First-principles data

r2SCAN+rVV10 run on Ga5SbAs4 [I-4], (120) surface finished: ionization energy = 5.05 eV
r2SCAN run on ThSiC2 [P21/c], no spin finished: energy of formation = -0.14 eV/atom
r2SCAN+rVV10 run on Al2 Ru4 Sn1 Zn1 [No. 123], (113) slab finished: surface energy = 2.44 J/m2
r2SCAN run on CuSi [Immm], (001) surface finished: adsorption energy of H2O by r2SCAN = -0.32 eV
r2SCAN run on Al1 Sc1 Y1 [No. 194] finished: calculated band gap = 0.00 eV
r2SCAN with independent particles and HSE06's gap, at 589 nm run on Cs2 H6 K1 Y1 [No. 225], gap: HSE06, wavelength: 589, thickness: 500 finished: refractive index at 589 nm, if that lies below the direct gap = 1.75, birefringence at 589 nm, if that lies below the direct gap = 0.000
r2SCAN+rVV10 run on B8 C8 Nd7 S2 Se1 Te2 [No. 1] finished: energy of formation = -0.95 eV/atom
HSEsol run on Cl24 Li6 Na1 Pb8 [No. 2] finished: energy of formation = -1.43 eV/atom
revTPSS run on As1 Ni1 Zn1 [No. 216] finished: energy of formation = -0.20 eV/atom
HSEsol run on La3AgO6 [P2/m] finished: energy of formation = -2.74 eV/atom
r2SCAN run on CsHfVO5 [Pna21], (111) surface (remark: perhaps lowered by a distortion) finished: surface energy = 0.80 J/m2
r2SCANh run on KFeSi3O8 [P-1] finished: volume = 14.5 Å³/atom
r2SCAN+rVV10 run on As3 Bi1 O6 [No. 147] finished: shear modulus = 10 GPa, Young's modulus = 26 GPa
r2SCAN run on Ge5 K1 Ni10 [No. 83] finished: net moment = 0.00 μB/atom
r2SCAN+U run on Cs1 Cu2 Li1 O12 Si4 [No. 12] finished: bulk modulus = 68 GPa
r2SCAN+rVV10 run on Se1 Sn2 Te1 [No. 160], (10-17) slab finished: surface energy = 0.37 J/m2